| Compound | Symmetry | Case | Theory | Remark | Result |
|---|---|---|---|---|---|
| trigonal CsInVCl₆ | P312 | neutral Cl vacancy defect, 27-atom supercell | PBEsol | not the ground state | net spin moment of the cell 8 μB; largest spin moment on one atom 2.243 μB |
| CoI3 | C2/m | neutral H interstitial, 32-atom cell | rVV10 | - | net spin moment of the cell 1 μB; largest spin moment on one atom 0.618 μB |
| 3C-AlN | - | Al-site Zn, 1-in-27 replacement | LDA | - | net spin moment of the cell 1 μB; largest spin moment on one atom 0.169 μB |
| monoclinic PbP₂O₆ | P2₁/c | neutral H interstitial defect, 72-atom supercell | r2SCAN | - | net spin moment of the cell 1 μB; largest spin moment on one atom 0.226 μB |
| α-Zn₃V₂O₈ | - | vanadium-site Fe, 1-in-4 replacement | r2SCAN+rVV10 | doubtful: the cell isn't fully relaxed | net spin moment of the cell 3 μB; largest spin moment on one atom 2.204 μB |
| perovskite CaHfO₃ | - | neutral Hf vacancy defect, 40-atom supercell | PBEsol | - | net spin moment of the cell 4 μB; largest spin moment on one atom 0.552 μB |
| orthorhombic Fr₂TlTaO₄ | Imm2 | neutral Tl vacancy defect, 32-atom supercell | SCAN+rVV10 | - | net spin moment of the cell 1 μB; largest spin moment on one atom 0.308 μB |
| Sr2ScTaO6 | C2/m | Re substituting for Ta, 1 in 4 | PBEsol | - | net spin moment of the cell 2 μB |
| rhombohedral Cd₄ZnS₄Te | R3m | Cd-site Au (site 4 of 4), 1-in-16 replacement | PBEsol | doubtful | net spin moment of the cell 0.278 μB; largest spin moment on one atom 0.029 μB |
| monoclinic YNbO₄ | - | Nb-site Zn, 1-in-4 replacement | vdW-DF2 | - | net spin moment of the cell 3 μB; largest spin moment on one atom 0.621 μB |
| α-quartz GeO₂ | - | Ge-site Fe, 1-in-9 replacement | mBEEF | - | net spin moment of the cell 4 μB; largest spin moment on one atom 3.220 μB |
| KTaO3 | C2/m | Ti substituting for Ta (5-fold site), 12.5% Ti | PBEsol | - | net spin moment of the cell 1 μB; largest spin moment on one atom 0.164 μB |
| trigonal Ti₂Mo₂S₇Te | P3m1 | Ti-site Bi (3-fold site), 1-in-8 replacement | LDA | doubtful | net spin moment of the cell 0.002 μB |
| monoclinic FeTeSe | P2/m | neutral Se vacancy defect, 24-atom supercell | EV93 | doubtful: the moment doesn't fit the electron count, so bands are partly filled on this k-mesh | net spin moment of the cell 5.681 μB; largest spin moment on one atom 2.162 μB |
| tetragonal Ti₂CoPd | P4/mmm | Ti-site Ta, 1-in-16 replacement | PBEsol | doubtful | net spin moment of the cell 2.2 μB |
| Ag2CuTaTe4 | P-42m | Zn substituting for Cu, 1 in 4 | r2SCAN | - | net spin moment of the cell 0.999 μB; largest spin moment on one atom 0.349 μB |
| cubic Mn₂CoSn | F-43m | Mn-site Ti (next to 4 Mn and 4 Sn), 1-in-16 replacement | PBEsol | doubtful: a reported test of magnetic order or of stability may not show what is said of it | net spin moment of the cell 19.76 μB |
| SnSi6C7 | R3 | neutral C interstitial, 28-atom cell | WC | - | net spin moment of the cell 2 μB; largest spin moment on one atom 0.234 μB |
| tetragonal Rb₂PoBr₆ | I4/m | neutral Po vacancy defect, 36-atom supercell | PBEsol | doubtful: the moment doesn't fit the electron count, so bands are partly filled on this k-mesh | net spin moment of the cell 1.829 μB; largest spin moment on one atom 0.328 μB |
| Mg2C | Fm-3m | Ge substituting for Mg, 1 in 32 | PBEsol | doubtful: the moment doesn't fit the electron count, so bands are partly filled on this k-mesh | net spin moment of the cell 0.917 μB; largest spin moment on one atom 0.009 μB |
| hexagonal Zn₂Mo₃O₈ | P6₃mc | Zn-site Cr (4-fold site), 1-in-4 replacement | LDA | doubtful: the moment doesn't fit the electron count, so bands are partly filled on this k-mesh | net spin moment of the cell 3.522 μB; largest spin moment on one atom 2.679 μB |
| CaTi2O4-type MgAl₂O₄ | - | O-site P (next to 2 Al and 2 Mg), 1-in-40 replacement | BEEF-vdW | - | net spin moment of the cell 1.002 μB; largest spin moment on one atom 0.357 μB |
| ZnWO4 | P2/c | Br substituting for O (3-fold site), 1 in 16 | r2SCAN | - | net spin moment of the cell 1 μB; largest spin moment on one atom 0.401 μB |
| InAl2BN4 | P-42m | neutral In vacancy, 32-atom cell | PBEsol+SOC | - | net spin moment of the cell 2.999 μB; largest spin moment on one atom 0.437 μB; largest orbital moment on one atom, in size 0.000 μB |
| monoclinic Sr₂LaTaO₆ | P2₁/c | La-site Ca, 1-in-4 replacement | PBEsol | - | net spin moment of the cell 1 μB; largest spin moment on one atom 0.096 μB |
| AcYTl2Se4 | P2/m | Cd substituting for Tl (site 1 of 2), 1 in 8 | PBEsol | doubtful: the moment doesn't fit the electron count, so bands are partly filled on this k-mesh | net spin moment of the cell 0.658 μB; largest spin moment on one atom 0.213 μB |
| rhombohedral LaScBi₂O₆ | R3 | O-site P (site 2 of 2), 1-in-24 replacement | r2SCAN+D3(BJ) | - | net spin moment of the cell 1 μB; largest spin moment on one atom 0.380 μB |
| CsKCdSn | Amm2 | neutral Cs vacancy, 32-atom cell | PBEsol | doubtful: the moment doesn't fit the electron count, so bands are partly filled on this k-mesh | net spin moment of the cell 0.728 μB; largest spin moment on one atom 0.066 μB |
| monoclinic ZnBF₅ | C2/c | Zn-site Ag, 1-in-4 replacement | LDA | - | net spin moment of the cell 1 μB; largest spin moment on one atom 0.599 μB |
| tetragonal LiMnSb | P4/nmm | Sb-site Sn, 1-in-8 replacement | PBEsol | doubtful | net spin moment of the cell 0.000 μB; largest spin moment on one atom 3.735 μB |
| WMoVSe₆ | - | neutral Mo on the Se site (next to 2 Mo and 1 W) in a sheet, 27-atom supercell | r2SCAN+rVV10 | doubtful | net spin moment of the cell 1 μB; largest spin moment on one atom 1.093 μB |
| monoclinic KFeTi₂O₆ | C2/c | O-site F (site 3 of 3), 1-in-24 replacement | LDA+U | not the ground state | net spin moment of the cell 19 μB; largest spin moment on one atom 4.085 μB |